Computed values

With DFT (r2SCAN), we obtain for CaLa2S4 (I-42d, #122) (at 300 K) a cubic anharmonicity of the forces at classical thermal amplitudes as a percentage of the harmonic term of 16, a 100 × τ_4ph⁻¹/τ_total⁻¹ for heat-carrying modes of 9 and a tunnelling contribution as a percentage of thermal conductivity of 14. With DFT (r2SCAN), we obtain for GeSiO4 (I-4) an αe of 1.88, an electron polaron binding energy of 157 meV, an effective mass of the electron polaron of 0.77 mₑ and an effective LO phonon energy ħω_LO of 82 meV. With DFT (r2SCAN), we obtain for ferroelectric orthorhombic ZrO2 a temperature derivative of thermal pressure in the a direction at room temperature of 4.7 MPa/K, a compressive thermal stress along b per unit temperature rise in a fixed cell at room temperature of 4.5 MPa/K and a compressive thermal stress along c per unit temperature rise in a fixed cell at room temperature of 4.3 MPa/K. Calculations on holes in CaGeO3 perovskite (Pnma) with r2SCAN + spin-orbit coupling yield a 300 K Seebeck coefficient when doped to 1e+18 carriers per cubic centimeter of 674 μV K⁻¹, a 300 K Seebeck coefficient when doped to 1e+19 carriers per cubic centimeter of 476 μV K⁻¹, a 300 K Seebeck coefficient when doped to 1e+20 carriers per cubic centimeter of 283 μV K⁻¹ and a 300 K Seebeck coefficient when doped to 1e+21 carriers per cubic centimeter of 124 μV K⁻¹.